Calculated properties

Crystal  Symmetry  Case  Functional  Result
SnCdCu₂O₄  P3̄m1  -  GGA-PBEsol  mean atomic volume 14 Å3/atom
TiSF₂  P4/mmm  constrained to the HfSF₂ lattice  r²SCAN  C44 35.44 GPa; longitudinal acoustic velocity (polycrystalline average) 6.516 km/s; speed of sound (shear waves, polycrystal) 4.202 km/s; Debye temperature derived from elastic moduli 500.6 K
GeSe  -  ultrathin sheet, biaxial in-plane strain ε = +1.5%  LDA  strain energy 2.189 meV/atom; mean in-plane stress (σxx + σyy)/2 (negative in compression) 0.616 N/m
ordered Sn₀.₅Si₀.₅O₂  Cmmm  [100], [001] shear strain component = +3.6%  GGA-PBE  average nearest-neighbor distance 1.849 Å; smallest first-neighbour distance of silicon 1.775 Å; distance from Si to its farthest first-shell neighbor 1.881 Å